DFT results

r2SCAN predicts that Ir2RuMg8 (No. 71) has a calculated band gap of 0.0 eV.
r2SCAN gives La2Zn7Ga (P-4m2) a reflectance (450 nm) of 57 %, a reflectance (550 nm) of 55 %, a reflectance (633 nm) of 56 % and a reflectance (650 nm) of 57 %.